First-principles data

formula & space group & system & theory & remark & result & observed \\
\hline
Tl2HfBr2I4 & #12 & - & DFT (r2SCAN) & - & hole effective mass (harmonic mean over directions) 1.259 m₀ & - \\
wurtzite beryllium oxide & #186 & ε_biax = +2% in the (10-10) plane, all other strains zero & DFT (r2SCAN) & - & ΔE vs. the undeformed cell 8.584 meV per atom; average in-plane stress (tensile positive) 10.26 GPa & - \\
Ag2HgZrTe4 & #121 & - & N12 & - & formation energy per atom -0.22 eV/atom & - \\
Ba2ScTiO6 & #225 & - & DFT (PBEsol) & - & formation energy per atom -3.08 eV/atom & - \\
NaAgF6 & #166 & at 1.5 gigapascals & PET-OMat-S (machine-learned potential) & - & V/N 13.5 Å³/atom & - \\
delafossite copper aluminum oxide & #166 & under biaxial strain of +3% in the (10-10) plane & r2SCAN-L & - & ΔE vs. the undeformed cell 24.16 meV per atom; average in-plane stress (tensile positive) 12.51 GPa & - \\
IrWO5 & Amm2 & - & DFT (PBEsol) & - & V/N 12.9 Å³/atom & - \\
Ta5W4 & #164 & - & r2SCAN+SOC & - & average DOS within approximately ±0.2 eV of the Fermi level 0.818 states/eV per atom & - \\
Pt2CdCu & #99 & - & r2SCAN-L & - & formation energy per atom -0.12 eV/atom & - \\
B3 aluminum antimonide & - & - & hybrid DFT (HSE06) & - & calculated energy gap 1.80 eV & band gap 1.65 eV (zincblende) \\
Cs2TiF4Cl2 & #12 & at 2 gigapascals & HISS & without LO-TO splitting & highest optical phonon frequency at Γ 605 cm^-1 & - \\
Cs2RuCl6 & Fm-3m & - & MACE-MPA-0 (machine-learned potential) & - & maximum zone-centre vibrational frequency of the computational cell 293.2 cm^-1 & - \\
Eu2Au4ZnGaIn2 & #21 & - & DFT (PBEsol) & - & net magnetization 1.38 μ_B/atom & - \\
Cd6S5Se & #156 & - & B3PW91 & - & calculated lowest direct bandgap 2.060 eV & - \\
TaZrV2N4 & #25 & - & MACE-MPA-0 (machine-learned potential) & - & softest optical mode frequency at q = 0 (negative if unstable) 116.6 cm^-1 & - \\
La2FeAlO6 & #87 & ε_biax = +3% in the (001) plane, all other strains zero & PBEsol+U & not the ground state & calculated energy gap 2.12 eV & - \\
YAuCuIn & Imm2 & - & PET-MAD-S 1.6 (machine-learned potential) & - & V/N 19.7 Å³/atom & - \\
Ba4Pt2ZnCuSb4 & #44 & ε = -3% along [001], all other strain components zero & hybrid DFT (HSE06) & - & average DOS within approximately ±0.4 eV of the Fermi level 0.140 states/eV per atom; ΔE vs. the undeformed cell 10.03 meV per atom; σ (uniaxial, tension positive) -3.722 GPa & - \\
SrCaRh3Mg & #160 & - & DFT (PBEsol) & - & V/N 18.9 Å³/atom & - \\
Cd4HgO5 & I4/m & - & MACE-MPA-0 (machine-learned potential) & - & elastic stiffness constant C44 38.71 GPa; Poisson's ratio (Voigt–Reuss–Hill average) 0.374; aggregate compressional wave velocity VP 4.325 km/s; aggregate shear-wave velocity VS 1.939 km/s; Debye temperature ΘD from the average sound velocity 270.6 K & - \\
calcium thioaluminate & #97 & - & TASK & - & me* 0.65 m₀ & - \\
Cs3RbSe2 & #115 & at 0.5 gigapascals & r2SCAN+D3(BJ)-ATM & - & εs 5.9 & - \\
FeSnSi & #139 & - & GAM & - & average DOS within approximately ±0.4 eV of the Fermi level 0.613 states/eV per atom; spin polarization around the Fermi energy -37.03 %; maximum zone-centre vibrational frequency of the computational cell 416.9 cm^-1; largest local magnetic moment (spin contribution) 1.344 Bohr magnetons & - \\
CdRh2In & Fm-3m & - & PET-OMAD-S (machine-learned potential) & - & softest optical mode frequency at q = 0 (negative if unstable) 152.8 cm^-1 & - \\